Simulation summary

| compound | case | theory | remark | area-normalized excess energy ΔE/2A (average of both faces, relative to the crystal and free HF and H₂O at 0 K) [J m⁻²] | energy measured from bulk monoclinic (P21/c) and reservoirs of free HF and H₂O at 0 K [meV per cation] | difference in vacuum energy level, positively poled face minus negatively poled face [eV] |
|---|---|---|---|---|---|---|
| slab model of the orthorhombic Pca21 HfO₂ (001) surface (free-standing, 6 cation layers) | polar axis along c, 1 × (O → 2 F) per face per 26 Å² cell, face polarity as cut | HSE06 on r²SCAN+rVV10 geometries | not checked against measurements; the film left that phase as it relaxed, and what it became depends on the search | -0.226 | 10.8 | 0.00 |